Within r2SCAN+rVV10, the etch step (*Si)2(*SiF)SiF + F2(g) → (*Si)2SiF2 + *SiF2 (F2 breaking the Si-Si dimer bond; doped with P; P in place of a subsurface Si, two bonds from the site) on (2×1) Si(100) with one fluorine atom chemisorbed on each atom of the surface dimers (1.18 nm² cell) (remark: a state is metallic, and so sensitive to the k-mesh; for very heavy doping, and the dopant's effect is uncertain by about 0.1 eV) is found to have a ZPE correction to the reaction energy (separated reactants → product) of 0.08 eV. Within PBE0-D3(BJ)//ωB97X-D3(BJ), the reaction of SiH2I2 with PH3 to form PH2SiHI2 and H2 in the gas phase (remark: the same calculation in ωB97M-V missed its lab check on activation energies) is found to have an activation enthalpy at 298 K relative to the separated reactants on the singlet surface of 192.2 kJ mol⁻¹. An O atom (bonded to 2 In and 2 Zn; to 2 In, 1 Ga and 1 Zn without the defect; 2.80 Å from the defect) at an O vacancy with one H 3.6 Å away (charge -1; as H on metal; the missing O was bonded to 2 In, 1 Ga and 1 Zn; the metals nearest to the vacant site are Zn at 1.8 Å, In at 1.8 Å, Zn at 2.5 Å, In at 2.7 Å and In at 3.5 Å) in a-In–Ga–Zn–O with cation ratio In:Ga:Zn = 4:1:1 was studied in r²SCAN (remark: such values missed their lab check; a learned potential made the glass; it may ionize in a larger cell; metals trap two of the electrons, and in HSE06 such forms are almost never as stable as charge +1), where its ¹⁷O quadrupolar coupling constant C_Q equals 2.96 MHz and its η (EFG) equals 0.76. A Cl atom (bonded to Ti, and to Zr of the surface; one of 3 alike) of intact adsorbed TiCl4 on bare monoclinic ZrO2(-111) (coverage 0.75 per nm²) was studied in HSE06 ΔSCF on r2SCAN+rVV10 geometries (remark: its lab check passed, but had no case like this), where its Cl 2p3/2 binding energy (referenced to the vacuum level of the adsorbate-free surface, calibrated to one measured line) equals 204.11 eV.